Relaxed structures from a DFT study of interstitial Ti in MgZn7Se8 (F-43m)

They can include metastable forms and reference structures, such as a clean host or a free molecule. Learned potentials proposed many of the starting structures, and made any amorphous part.

A periodic cell (Mg4Se32TiZn28), relaxed in HSE06 with forces of up to 0.11 eV/Å left:
65
Lattice="0 11.4043 0 -11.4043 0 0 0 0 11.4043" pbc="T T T"
Mg -11.39 0.043 0.036
Se -1.656 4.451 1.306
Se -7.207 4.264 1.375
Se -9.979 7.121 1.429
Se -4.357 7.285 1.354
Se -1.435 9.878 1.373
Se -7.168 9.997 1.395
Se -4.287 1.423 1.463
Se -9.927 1.486 1.482
Zn -5.868 2.855 2.811
Zn -8.511 5.722 2.828
Zn -3.021 5.88 2.776
Zn -5.813 8.551 2.833
Zn -2.95 11.12 2.764
Zn -8.571 11.401 2.839
Zn -0.029 8.518 2.852
Ti -2.294 2.745 3.139
Zn -11.23 2.88 3.091
Se -4.409 4.316 4.11
Se -1.503 7.141 4.229
Se -9.949 9.918 4.248
Se -7.162 1.408 4.261
Se -9.764 4.321 4.346
Se -7.126 7.115 4.284
Se -4.352 9.837 4.257
Se -1.659 0.873 4.465
Mg -5.585 0.076 5.72
Zn -2.512 3.142 5.654
Zn -5.724 5.7 5.727
Mg -0.002 5.69 5.664
Zn -2.859 8.54 5.709
Zn -8.514 8.55 5.71
Zn -8.492 2.815 5.752
Zn -11.299 11.212 5.801
Se -9.992 1.412 7.128
Se -4.13 1.621 7.073
Se -4.286 7.118 7.132
Se -9.951 7.18 7.136
Se -7.121 10 7.116
Se -7.116 4.272 7.15
Se -1.442 9.916 7.188
Se -1.353 4.385 7.332
Zn -2.871 0.075 8.481
Zn -5.677 2.811 8.506
Zn -8.58 5.709 8.527
Zn -5.725 8.574 8.524
Zn -8.548 11.384 8.542
Zn -11.394 2.823 8.602
Zn -2.889 5.744 8.624
Zn -11.401 8.522 8.584
Se -7.117 1.419 9.946
Se -4.322 4.26 9.921
Se -7.194 7.189 9.907
Se -9.968 9.973 9.948
Se -4.281 10.028 9.911
Se -1.475 1.454 9.971
Se -9.967 4.268 9.981
Se -1.418 7.125 10.004
Zn -2.93 2.869 11.325
Zn -2.869 8.58 11.315
Zn -8.56 2.816 11.372
Zn -11.366 5.703 11.394
Mg -5.747 5.73 11.362
Zn -8.587 8.558 11.383
Zn -5.738 11.371 11.359

A periodic cell (Mg4Se32TiZn28, net moment 2 μB), relaxed in HSE06 with forces of up to 0.12 eV/Å left:
65
Lattice="0 11.4043 0 -11.4043 0 0 0 0 11.4043" pbc="T T T"
Mg -11.375 0.002 0.002
Zn -2.85 2.815 0.012
Zn -8.549 2.858 0.013
Mg -5.607 5.653 0.044
Zn -0.009 5.667 0.03
Zn -2.811 8.547 0.047
Zn -8.581 8.505 0.121
Se -4.292 1.413 1.423
Se -7.143 4.246 1.448
Se -1.448 4.255 1.443
Se -7.135 9.974 1.437
Se -9.948 1.459 1.458
Se -10.041 7.1 1.483
Se -4.224 7.161 1.488
Se -1.436 9.977 1.45
Zn -5.699 2.866 2.832
Zn -8.551 5.679 2.839
Zn -0.058 8.547 2.837
Zn -2.858 11.397 2.838
Zn -8.557 0.007 2.859
Zn -0.014 2.836 2.862
Zn -2.85 5.685 2.885
Zn -5.723 8.537 2.859
Se -7.156 1.493 4.205
Se -9.949 4.24 4.243
Se -4.228 9.917 4.232
Se -10.065 10 4.199
Se -1.447 1.422 4.275
Se -4.292 4.274 4.288
Se -7.133 7.1 4.274
Se -1.432 7.135 4.256
Zn -8.626 8.563 5.528
Mg -5.596 0.102 5.594
Zn -8.558 2.835 5.692
Zn -2.858 2.857 5.703
Mg -11.374 5.699 5.702
Zn -5.693 5.711 5.745
Zn -2.834 8.518 5.688
Zn -0.021 11.403 5.699
Se -7.464 10.338 6.748
Se -10.059 1.491 7.105
Se -1.437 4.247 7.125
Se -7.136 4.258 7.127
Se -4.163 7.053 7.104
Se -1.451 9.989 7.111
Se -4.228 1.462 7.184
Se -9.953 7.188 7.208
Zn -8.619 0.152 8.541
Zn -0.057 2.856 8.549
Zn -5.5 8.614 8.513
Ti -8.004 8.668 8.45
Zn -2.827 0.013 8.583
Zn -5.722 2.836 8.563
Zn -8.585 5.566 8.599
Zn -2.817 5.65 8.55
Zn -0.142 8.535 8.568
Se -4.226 4.209 9.941
Se -9.964 9.893 9.919
Se -7.132 1.422 9.999
Se -1.43 1.445 9.968
Se -10.044 4.211 10.001
Se -1.445 7.08 10.017
Se -4.147 10.009 10.059
Se -7.342 6.909 10.185
Zn -5.694 11.36 11.391

A periodic cell (Mg4Se32TiZn28, charge -2), relaxed in HSE06:
65
Lattice="0 11.4043 0 -11.4043 0 0 0 0 11.4043" pbc="T T T"
Mg -0.736 0.763 0.732
Se -9.668 1.251 1.301
Se -1.266 9.689 1.263
Se -7.201 4.316 1.418
Se -9.908 7.116 1.393
Se -4.326 7.209 1.424
Se -7.106 9.911 1.389
Se -4.607 1.503 1.488
Se -1.521 4.652 1.517
Ti -2.403 2.463 2.398
Zn -11.271 2.604 2.595
Zn -2.584 11.315 2.581
Zn -11.346 8.472 2.837
Zn -5.915 2.898 2.895
Zn -8.578 5.702 2.857
Zn -2.932 5.927 2.927
Zn -5.69 8.597 2.864
Zn -8.457 11.318 2.862
Se -4.143 9.991 4.139
Se -9.963 4.165 4.152
Se -7.198 1.424 4.323
Se -4.266 4.259 4.262
Se -7.114 7.126 4.267
Se -1.428 7.208 4.321
Se -9.965 9.959 4.27
Se -1.489 1.506 4.602
Mg -11.373 5.639 5.632
Mg -5.634 11.366 5.631
Zn -8.591 2.867 5.692
Zn -5.718 5.704 5.714
Zn -8.545 8.532 5.711
Zn -2.867 8.597 5.686
Zn -11.381 11.387 5.733
Zn -2.898 2.898 5.912
Se -9.911 1.4 7.112
Se -7.131 4.27 7.126
Se -9.944 7.12 7.132
Se -4.271 7.126 7.109
Se -7.125 9.939 7.121
Se -1.393 9.912 7.102
Se -4.327 1.425 7.194
Se -1.422 4.317 7.198
Zn -11.357 2.832 8.481
Zn -5.714 8.533 8.541
Zn -2.866 11.319 8.453
Zn -5.698 2.867 8.586
Zn -8.565 5.689 8.56
Zn -2.862 5.702 8.574
Zn -11.315 8.593 8.589
Zn -8.59 11.309 8.586
Se -1.302 1.25 9.663
Se -7.117 1.4 9.908
Se -7.136 7.119 9.938
Se -1.398 7.117 9.904
Se -4.157 4.165 9.959
Se -9.987 4.255 9.983
Se -10.025 10.024 10.021
Se -4.274 9.96 9.961
Zn -2.598 2.603 11.265
Zn -2.841 8.473 11.343
Zn -8.592 8.591 11.31
Zn -8.486 2.831 11.354
Mg -5.636 5.639 11.369
Zn -11.399 5.743 11.394
Zn -5.738 11.387 11.377

A periodic cell (Mg4Se32TiZn28, charge -1, net moment 1 μB), relaxed in HSE06:
65
Lattice="0 11.4043 0 -11.4043 0 0 0 0 11.4043" pbc="T T T"
Mg -0.818 0.684 0.679
Se -4.742 1.531 1.307
Se -1.293 9.645 1.263
Se -7.245 4.309 1.407
Se -9.929 7.105 1.383
Se -4.274 7.131 1.432
Se -7.174 9.913 1.404
Se -9.932 1.482 1.483
Se -1.295 4.471 1.639
Ti -2.62 2.388 2.398
Zn -2.68 11.242 2.522
Zn -8.514 5.784 2.834
Zn -11.347 8.457 2.841
Zn -5.673 8.582 2.827
Zn -8.566 11.368 2.813
Zn -5.948 2.883 2.855
Zn -2.838 5.84 2.905
Zn -11.172 2.964 2.968
Se -4.157 9.984 4.134
Se -4.251 4.212 4.215
Se -7.221 1.417 4.278
Se -7.061 7.148 4.272
Se -1.429 7.193 4.312
Se -9.96 9.935 4.251
Se -9.787 4.365 4.356
Se -1.257 1.624 4.473
Mg -5.66 11.372 5.612
Zn -5.687 5.688 5.702
Mg -11.365 5.75 5.745
Zn -8.513 8.545 5.708
Zn -2.874 8.58 5.671
Zn -11.353 11.347 5.719
Zn -8.5 2.842 5.767
Zn -2.823 2.89 5.829
Se -9.916 1.388 7.094
Se -4.276 1.436 7.121
Se -4.257 7.112 7.1
Se -1.399 9.913 7.081
Se -7.121 9.954 7.132
Se -7.061 4.264 7.16
Se -1.42 4.307 7.182
Se -9.902 7.197 7.199
Zn -2.882 11.308 8.431
Zn -11.35 2.826 8.458
Zn -5.716 8.515 8.519
Zn -5.66 2.819 8.604
Zn -8.525 5.697 8.554
Zn -2.863 5.679 8.564
Zn -11.328 8.624 8.636
Zn -8.62 11.294 8.578
Se -1.319 1.251 9.633
Se -7.178 1.394 9.909
Se -9.974 4.246 9.938
Se -7.13 7.133 9.948
Se -1.398 7.078 9.918
Se -4.279 9.938 9.942
Se -4.136 4.155 9.969
Se -10.046 10.066 10.065
Zn -2.657 2.529 11.239
Zn -2.865 8.442 11.322
Zn -8.621 8.58 11.296
Zn -5.828 11.299 11.315
Zn -8.563 2.809 11.367
Mg -5.654 5.615 11.363
Zn -11.366 5.702 11.364

A periodic cell (Mg4Se32TiZn28, charge +4), relaxed in DD-RSH-CAM:
65
Lattice="0 11.4043 0 -11.4043 0 0 0 0 11.4043" pbc="T T T"
Zn -8.562 2.865 0.006
Zn -2.854 8.564 0.008
Se -9.937 1.429 1.421
Se -7.179 4.302 1.414
Se -4.292 7.19 1.42
Se -1.419 9.949 1.416
Se -4.236 1.489 1.484
Se -1.493 4.234 1.49
Se -9.976 7.15 1.459
Se -7.153 9.973 1.463
Zn -8.568 0.005 2.857
Zn -11.16 2.856 2.862
Zn -5.984 2.858 2.861
Ti -2.867 2.861 2.863
Zn -8.562 5.713 2.851
Zn -2.871 5.972 2.869
Zn -5.718 8.56 2.855
Zn -0.01 8.564 2.852
Zn -2.863 11.149 2.86
Se -1.488 1.489 4.232
Se -4.239 4.237 4.236
Se -7.191 1.417 4.297
Se -9.935 4.296 4.288
Se -7.15 7.148 4.251
Se -1.423 7.19 4.29
Se -4.299 9.933 4.296
Se -9.975 9.972 4.254
Zn -8.566 2.858 5.713
Mg -11.381 5.742 5.725
Zn -8.561 8.559 5.719
Zn -2.858 8.561 5.715
Mg -5.737 11.385 5.734
Zn -5.951 5.948 5.948
Zn -2.865 2.858 5.981
Zn -11.172 11.168 5.953
Se -9.975 1.464 7.147
Se -7.151 4.254 7.147
Se -4.255 7.149 7.146
Se -4.3 1.418 7.189
Se -1.418 4.301 7.176
Se -9.954 7.17 7.168
Se -7.171 9.953 7.168
Se -1.466 9.974 7.15
Zn -2.86 0.005 8.566
Zn -5.717 2.858 8.562
Zn -0.009 2.864 8.559
Zn -8.562 5.72 8.559
Zn -2.854 5.714 8.559
Zn -5.722 8.559 8.558
Zn -0.001 8.558 8.56
Zn -8.561 11.403 8.558
Se -1.424 1.43 9.935
Se -4.292 4.296 9.931
Se -9.952 9.952 9.948
Se -7.151 1.465 9.973
Se -9.973 4.258 9.97
Se -1.462 7.15 9.973
Se -7.171 7.17 9.951
Se -4.257 9.972 9.973
Zn -2.866 2.856 11.156
Zn -11.175 5.947 11.172
Zn -5.956 11.168 11.169
Mg -5.728 5.742 11.378
Zn -8.563 8.558 11.402
Mg -11.379 11.395 11.377

A periodic cell (Mg4Se32TiZn28, charge +3, net moment 1 μB), relaxed in DD-RSH-CAM:
65
Lattice="0 11.4043 0 -11.4043 0 0 0 0 11.4043" pbc="T T T"
Zn -8.562 2.864 0.005
Zn -2.858 8.562 0.004
Se -9.936 1.432 1.429
Se -4.278 1.444 1.428
Se -7.18 4.297 1.422
Se -1.442 4.281 1.436
Se -4.289 7.189 1.428
Se -1.423 9.943 1.422
Se -9.979 7.145 1.45
Se -7.15 9.975 1.455
Zn -8.566 -0.001 2.86
Zn -11.199 2.859 2.859
Zn -5.936 2.86 2.859
Ti -2.865 2.852 2.859
Zn -8.56 5.718 2.853
Zn -2.861 5.926 2.859
Zn -5.722 8.558 2.858
Zn -0.002 8.562 2.855
Zn -2.859 11.189 2.859
Se -7.189 1.425 4.288
Se -1.44 1.443 4.28
Se -9.935 4.292 4.284
Se -4.278 4.279 4.279
Se -7.148 7.146 4.265
Se -1.428 7.19 4.283
Se -4.295 9.936 4.288
Se -9.978 9.977 4.265
Zn -8.563 2.859 5.714
Mg -11.389 5.737 5.72
Zn -8.563 8.56 5.723
Zn -2.861 8.56 5.714
Mg -5.732 11.393 5.728
Zn -2.861 2.857 5.944
Zn -5.876 5.872 5.875
Zn -11.25 11.245 5.88
Se -9.975 1.455 7.143
Se -7.151 4.265 7.146
Se -4.266 7.15 7.143
Se -1.458 9.974 7.146
Se -4.295 1.424 7.191
Se -1.422 4.297 7.18
Se -9.959 7.168 7.167
Se -7.168 9.958 7.165
Zn -8.562 -0.001 8.559
Zn -11.403 2.865 8.558
Zn -5.725 2.859 8.563
Zn -8.565 5.723 8.562
Zn -2.856 5.722 8.557
Zn -5.725 8.561 8.56
Zn -0.003 8.559 8.562
Zn -2.862 11.4 8.563
Se -1.427 1.431 9.928
Se -4.289 4.294 9.929
Se -7.15 1.455 9.976
Se -9.976 4.269 9.976
Se -1.454 7.147 9.977
Se -7.17 7.169 9.955
Se -9.956 9.956 9.953
Se -4.268 9.974 9.977
Zn -2.859 2.861 11.183
Zn -5.882 11.243 11.246
Zn -11.261 5.864 11.256
Mg -5.724 5.737 11.387
Zn -8.566 8.559 11.403
Mg -11.388 11.401 11.386

A periodic cell (Mg4Se32TiZn28, charge +2, net moment 2 μB), relaxed in DD-RSH-CAM:
65
Lattice="0 11.4043 0 -11.4043 0 0 0 0 11.4043" pbc="T T T"
Zn -5.748 0.038 0.036
Zn -8.543 2.812 0.032
Zn -2.868 2.844 0.003
Zn -0.057 5.724 0.034
Zn -2.825 8.53 0.04
Se -4.291 1.429 1.425
Se -9.975 1.453 1.447
Se -7.164 4.27 1.44
Se -1.444 4.27 1.422
Se -9.98 7.126 1.422
Se -4.287 7.151 1.44
Se -7.147 9.957 1.415
Se -1.46 9.967 1.444
Zn -8.541 0.037 2.808
Zn -2.865 0.005 2.843
Zn -5.742 2.821 2.817
Zn -0.027 2.844 2.846
Zn -8.597 5.667 2.844
Zn -2.834 5.728 2.809
Zn -0.054 8.534 2.813
Zn -5.692 8.576 2.843
Se -9.981 4.247 4.248
Se -4.194 4.188 4.176
Se -4.268 9.961 4.242
Se -10.086 10.081 4.172
Se -7.165 1.448 4.265
Se -1.444 1.426 4.269
Se -7.141 7.124 4.317
Se -1.471 7.154 4.262
Zn -5.566 5.519 5.527
Zn -8.749 8.693 5.497
Zn -0.055 0.032 5.722
Zn -8.598 2.843 5.671
Zn -2.836 2.816 5.721
Mg -0.012 5.696 5.685
Zn -2.883 8.567 5.675
Mg -5.716 11.384 5.691
Se -9.977 1.419 7.125
Se -4.289 1.445 7.141
Se -7.14 4.324 7.124
Se -1.468 4.271 7.143
Ti -7.15 7.133 7.124
Se -4.369 7.129 7.13
Se -1.448 9.956 7.118
Se -9.915 7.156 7.15
Se -7.16 9.863 7.153
Zn -2.826 0.042 8.515
Zn -0.053 2.817 8.522
Zn -5.693 2.836 8.578
Zn -2.879 5.668 8.569
Zn -0.033 8.57 8.574
Zn -8.591 11.383 8.561
Zn -8.744 5.504 8.7
Zn -5.506 8.729 8.745
Se -7.162 7.16 9.863
Se -9.978 9.947 9.949
Se -7.151 1.416 9.951
Se -1.467 1.455 9.952
Se -4.273 4.244 9.958
Se -1.451 7.121 9.956
Se -10.094 4.177 10.075
Se -4.175 10.096 10.083
Mg -0.015 0.009 11.397
Mg -5.713 5.697 11.383
Zn -8.594 8.564 11.396

A periodic cell (Mg4Se32TiZn28, charge +1, net moment 3 μB), relaxed in DD-RSH-CAM:
65
Lattice="0 11.4043 0 -11.4043 0 0 0 0 11.4043" pbc="T T T"
Zn -5.739 0.021 0.02
Zn -8.546 2.822 0.023
Zn -2.871 2.845 -0.001
Zn -0.044 5.72 0.021
Zn -2.842 8.531 0.024
Se -4.29 1.421 1.421
Se -9.975 1.452 1.445
Se -7.164 4.263 1.443
Se -1.444 4.271 1.418
Se -9.984 7.125 1.42
Se -4.281 7.154 1.448
Se -7.145 9.965 1.419
Se -1.466 9.96 1.443
Zn -8.547 0.028 2.817
Zn -5.736 2.825 2.82
Zn -0.027 2.845 2.845
Zn -2.841 5.722 2.817
Zn -0.043 8.533 2.818
Zn -2.872 11.397 2.848
Zn -8.586 5.68 2.852
Zn -5.717 8.558 2.86
Se -9.982 4.245 4.245
Se -4.214 4.204 4.194
Se -4.273 9.955 4.248
Se -10.065 10.055 4.192
Se -1.445 1.421 4.267
Se -7.167 1.45 4.255
Se -7.15 7.118 4.297
Se -1.469 7.154 4.255
Zn -5.585 5.56 5.565
Zn -8.708 8.68 5.555
Zn -0.043 0.022 5.717
Zn -2.84 2.823 5.716
Zn -8.584 2.853 5.683
Mg -0.008 5.702 5.689
Zn -2.882 8.557 5.688
Mg -5.718 11.396 5.696
Se -9.984 1.422 7.122
Se -4.279 1.451 7.145
Se -7.143 4.295 7.118
Se -1.464 4.264 7.143
Ti -7.151 7.123 7.127
Se -4.319 7.12 7.125
Se -9.945 7.153 7.146
Se -7.17 9.921 7.148
Se -1.444 9.965 7.119
Zn -2.841 0.025 8.524
Zn -0.044 2.823 8.525
Zn -5.709 2.854 8.56
Zn -2.876 5.682 8.561
Zn -0.017 8.561 8.558
Zn -8.582 11.39 8.559
Zn -8.702 5.555 8.678
Zn -5.577 8.682 8.684
Se -7.169 7.154 9.92
Se -7.145 1.421 9.961
Se -1.469 1.452 9.951
Se -10.069 4.198 10.048
Se -4.27 4.247 9.956
Se -1.445 7.125 9.962
Se -9.979 9.954 9.953
Se -4.214 10.053 10.044
Mg -0.019 0.006 11.399
Mg -5.713 5.703 11.389
Zn -8.583 8.561 11.393

A periodic cell (Mg4Se32TiZn28, charge -1, net moment 1 μB), relaxed in DD-RSH-CAM with forces of up to 0.13 eV/Å left:
65
Lattice="0 11.4043 0 -11.4043 0 0 0 0 11.4043" pbc="T T T"
Mg -0.814 0.678 0.686
Se -4.745 1.564 1.248
Se -1.298 9.654 1.267
Se -7.249 4.323 1.392
Se -9.936 7.104 1.378
Se -4.288 7.127 1.424
Se -7.177 9.906 1.403
Se -9.936 1.479 1.474
Se -1.317 4.463 1.615
Ti -2.646 2.399 2.467
Zn -2.704 11.242 2.531
Zn -5.961 2.876 2.828
Zn -8.514 5.794 2.833
Zn -11.349 8.457 2.842
Zn -5.676 8.581 2.83
Zn -8.567 11.368 2.808
Zn -2.827 5.858 2.892
Zn -11.163 2.981 2.957
Se -4.227 4.185 4.19
Se -4.176 9.986 4.153
Se -7.21 1.408 4.276
Se -7.05 7.136 4.276
Se -1.419 7.187 4.326
Se -9.953 9.927 4.252
Se -9.789 4.384 4.366
Se -1.221 1.63 4.487
Mg -5.665 11.375 5.621
Zn -5.672 5.661 5.686
Zn -8.505 8.536 5.707
Zn -2.876 8.579 5.678
Zn -11.345 11.335 5.722
Zn -8.499 2.839 5.762
Zn -2.802 2.88 5.841
Mg -11.36 5.754 5.754
Se -9.911 1.382 7.095
Se -4.279 1.43 7.115
Se -4.261 7.1 7.091
Se -1.397 9.911 7.085
Se -7.117 9.96 7.126
Se -7.052 4.257 7.155
Se -1.409 4.319 7.182
Se -9.907 7.196 7.2
Zn -2.879 11.312 8.437
Zn -11.349 2.818 8.459
Zn -8.52 5.691 8.547
Zn -5.718 8.507 8.51
Zn -5.651 2.818 8.611
Zn -2.863 5.688 8.564
Zn -11.328 8.633 8.645
Zn -8.624 11.29 8.581
Se -1.328 1.262 9.658
Se -7.177 1.387 9.9
Se -9.97 4.242 9.933
Se -1.394 7.081 9.919
Se -4.281 9.93 9.936
Se -4.142 4.177 9.979
Se -7.128 7.128 9.953
Se -10.064 10.09 10.086
Zn -2.67 2.548 11.267
Zn -2.866 8.442 11.321
Zn -8.631 8.583 11.293
Zn -5.83 11.288 11.31
Zn -8.557 2.801 11.359
Mg -5.662 5.622 11.361
Zn -11.366 5.694 11.357

A periodic cell (Mg4Se32TiZn28, charge -2), relaxed in DD-RSH-CAM:
65
Lattice="0 11.4043 0 -11.4043 0 0 0 0 11.4043" pbc="T T T"
Mg -0.73 0.756 0.726
Se -9.672 1.244 1.295
Se -1.258 9.691 1.255
Se -7.197 4.327 1.41
Se -9.906 7.115 1.391
Se -4.337 7.206 1.416
Se -7.106 9.91 1.387
Se -4.601 1.509 1.487
Se -1.526 4.647 1.522
Ti -2.401 2.461 2.395
Zn -11.266 2.608 2.597
Zn -2.586 11.309 2.583
Zn -11.345 8.471 2.838
Zn -5.922 2.898 2.894
Zn -8.577 5.703 2.86
Zn -2.934 5.937 2.929
Zn -5.692 8.598 2.866
Zn -8.456 11.317 2.864
Se -4.149 10 4.146
Se -9.972 4.172 4.158
Se -7.195 1.417 4.333
Se -4.255 4.245 4.252
Se -7.111 7.123 4.27
Se -1.42 7.205 4.332
Se -9.966 9.957 4.271
Se -1.488 1.511 4.596
Mg -11.374 5.641 5.633
Mg -5.634 11.368 5.631
Zn -8.591 2.868 5.693
Zn -5.709 5.694 5.705
Zn -8.545 8.532 5.712
Zn -2.869 8.598 5.687
Zn -11.384 11.39 5.728
Zn -2.897 2.898 5.919
Se -9.91 1.399 7.112
Se -7.13 4.272 7.125
Se -9.95 7.113 7.127
Se -4.273 7.123 7.107
Se -7.118 9.947 7.114
Se -1.391 9.91 7.101
Se -4.336 1.417 7.191
Se -1.414 4.327 7.194
Zn -11.357 2.832 8.48
Zn -5.716 8.533 8.541
Zn -2.868 11.318 8.453
Zn -5.699 2.869 8.586
Zn -8.567 5.689 8.562
Zn -2.865 5.703 8.574
Zn -11.313 8.595 8.59
Zn -8.591 11.307 8.587
Se -1.297 1.243 9.667
Se -7.117 1.399 9.906
Se -7.13 7.112 9.945
Se -1.397 7.116 9.902
Se -4.163 4.171 9.968
Se -9.99 4.253 9.986
Se -10.034 10.034 10.03
Se -4.275 9.958 9.962
Zn -2.6 2.607 11.26
Zn -2.842 8.472 11.342
Zn -8.593 8.594 11.308
Zn -8.484 2.831 11.354
Mg -5.637 5.64 11.369
Zn -11.403 5.741 11.397
Zn -5.733 11.391 11.38

A periodic cell (Mg4Se32TiZn28), relaxed in DD-RSH-CAM:
65
Lattice="0 11.4043 0 -11.4043 0 0 0 0 11.4043" pbc="T T T"
Mg -11.39 0.045 0.035
Se -1.652 4.444 1.313
Se -4.364 7.281 1.348
Se -7.197 4.269 1.367
Se -9.98 7.122 1.43
Se -1.424 9.882 1.363
Se -7.171 10.001 1.392
Se -4.284 1.423 1.469
Se -9.943 1.489 1.483
Zn -8.573 0 2.839
Zn -5.866 2.851 2.813
Zn -8.506 5.725 2.824
Zn -3.021 5.881 2.782
Zn -5.818 8.551 2.832
Zn -2.962 11.1 2.758
Zn -0.03 8.518 2.854
Ti -2.302 2.736 3.117
Zn -11.228 2.89 3.103
Se -4.398 4.301 4.123
Se -1.496 7.135 4.239
Se -9.95 9.919 4.247
Se -7.157 1.399 4.268
Se -7.124 7.113 4.29
Se -4.367 9.834 4.269
Se -9.758 4.334 4.356
Se -1.67 0.879 4.452
Mg -5.582 0.079 5.719
Zn -2.511 3.14 5.654
Zn -5.716 5.692 5.723
Mg 0 5.69 5.662
Zn -2.857 8.543 5.71
Zn -8.512 8.553 5.711
Zn -8.488 2.813 5.754
Zn -11.309 11.218 5.796
Se -9.995 1.413 7.125
Se -4.132 1.624 7.061
Se -4.286 7.119 7.13
Se -9.958 7.176 7.127
Se -7.112 10.011 7.109
Se -7.115 4.273 7.153
Se -1.443 9.915 7.193
Se -1.346 4.395 7.327
Zn -2.871 0.079 8.476
Zn -5.678 2.81 8.505
Zn -8.582 5.71 8.525
Zn -5.724 8.574 8.523
Zn -8.548 11.385 8.541
Zn -11.396 2.821 8.602
Zn -2.894 5.745 8.625
Zn -11.399 8.52 8.586
Se -7.115 1.417 9.947
Se -4.332 4.264 9.925
Se -7.191 7.184 9.911
Se -4.281 10.033 9.908
Se -1.469 1.444 9.976
Se -9.966 4.266 9.98
Se -1.415 7.122 10.007
Se -9.974 9.981 9.955
Zn -2.93 2.865 11.322
Zn -2.87 8.581 11.312
Zn -8.56 2.814 11.373
Zn -11.367 5.697 11.399
Mg -5.746 5.733 11.359
Zn -8.588 8.559 11.383
Zn -5.729 11.377 11.366

A periodic cell (Mg4Se32TiZn28, net moment 2 μB), relaxed in DD-RSH-CAM:
65
Lattice="0 11.4043 0 -11.4043 0 0 0 0 11.4043" pbc="T T T"
Mg -11.365 0.13 0.116
Zn -8.655 2.801 0.105
Se -1.676 4.475 1.038
Se -4.252 1.407 1.397
Se -7.116 4.245 1.375
Se -9.964 7.116 1.414
Se -4.311 7.21 1.419
Se -1.43 9.915 1.382
Se -7.208 10.033 1.415
Se -10.134 1.666 1.67
Zn -8.66 0.101 2.806
Zn -5.764 2.844 2.833
Ti -2.368 2.817 2.84
Zn -8.417 5.762 2.765
Zn -2.845 5.784 2.791
Zn -11.395 8.554 2.836
Zn -5.796 8.573 2.788
Zn -2.954 11.115 2.824
Zn 0 3.438 3.463
Se -7.109 1.379 4.232
Se -4.262 4.239 4.228
Se -1.435 7.153 4.224
Se -7.082 7.155 4.275
Se -4.359 9.827 4.275
Se -9.94 9.947 4.25
Se -1.673 0.991 4.468
Se -9.499 4.463 4.483
Mg -11.401 5.624 5.613
Zn -5.702 5.721 5.718
Zn -8.561 8.509 5.714
Zn -2.828 8.53 5.686
Mg -5.687 11.363 5.726
Zn -8.394 2.759 5.772
Zn -2.806 2.793 5.763
Zn -11.315 11.287 5.759
Se -9.953 1.414 7.114
Se -1.421 4.232 7.15
Se -10.01 7.146 7.143
Se -4.256 7.125 7.117
Se -1.424 9.931 7.142
Se -4.294 1.435 7.189
Se -7.076 4.284 7.16
Se -7.181 9.943 7.163
Zn -11.384 2.845 8.547
Zn -8.572 5.713 8.515
Zn -2.825 5.685 8.517
Zn -5.711 8.544 8.54
Zn -2.851 11.371 8.52
Zn -5.775 2.797 8.57
Zn -11.391 8.569 8.57
Zn -8.576 11.38 8.584
Se -4.341 4.28 9.832
Se -1.427 1.403 9.912
Se -1.422 7.136 9.922
Se -7.186 7.17 9.935
Se -7.196 1.427 10.029
Se -9.948 4.253 9.954
Se -10.014 10.01 10.007
Se -4.278 9.971 9.962
Zn -2.934 2.844 11.132
Mg -5.69 5.73 11.348
Zn -11.335 5.75 11.3
Zn -2.848 8.519 11.356
Zn -8.586 8.577 11.378
Zn -5.757 11.354 11.353

A periodic cell (Mg4Se32TiZn28, net moment 2 μB), relaxed in DD-RSH-CAM:
65
Lattice="0 11.4043 0 -11.4043 0 0 0 0 11.4043" pbc="T T T"
Mg -11.38 0.006 0.009
Zn -2.855 2.811 0.017
Zn -8.544 2.856 0.017
Mg -5.614 5.657 0.04
Zn -0.008 5.663 0.034
Zn -8.591 8.497 0.142
Zn -2.799 8.539 0.054
Se -4.299 1.407 1.424
Se -7.136 4.252 1.443
Se -1.452 4.253 1.445
Se -7.134 9.973 1.437
Se -1.433 9.982 1.449
Se -9.947 1.456 1.456
Se -10.048 7.092 1.494
Se -4.227 7.154 1.484
Zn -5.692 2.871 2.828
Zn -8.545 5.677 2.84
Zn -0.071 8.545 2.837
Zn -2.862 11.401 2.84
Zn -8.549 0.01 2.86
Zn -0.014 2.837 2.861
Zn -2.854 5.68 2.888
Zn -5.715 8.54 2.858
Se -7.142 1.494 4.203
Se -9.947 4.242 4.244
Se -4.231 9.922 4.243
Se -10.074 10.003 4.183
Se -1.452 1.424 4.274
Se -4.299 4.275 4.293
Se -7.128 7.099 4.274
Se -1.432 7.128 4.258
Zn -8.643 8.556 5.503
Mg -5.61 0.092 5.604
Zn -0.014 0.005 5.693
Zn -8.551 2.835 5.688
Zn -2.862 2.857 5.701
Mg -11.381 5.689 5.694
Zn -2.829 8.52 5.693
Zn -5.691 5.721 5.753
Se -7.51 10.366 6.722
Se -10.069 1.507 7.101
Se -1.436 4.249 7.12
Se -7.134 4.258 7.127
Se -4.148 7.049 7.11
Se -1.434 9.987 7.112
Se -4.231 1.452 7.179
Se -9.95 7.164 7.187
Ti -8.019 8.669 8.436
Zn -8.634 0.18 8.544
Zn -5.488 8.635 8.498
Zn -2.82 0.009 8.579
Zn -5.715 2.838 8.561
Zn -0.069 2.859 8.552
Zn -8.595 5.548 8.604
Zn -2.808 5.647 8.558
Zn -0.114 8.535 8.567
Se -4.228 4.214 9.947
Se -9.953 9.913 9.938
Se -7.127 1.421 10
Se -1.43 1.443 9.974
Se -10.05 4.2 10.009
Se -1.428 7.082 10.016
Se -4.128 10.005 10.067
Se -7.348 6.903 10.192
Zn -5.69 11.35 11.382
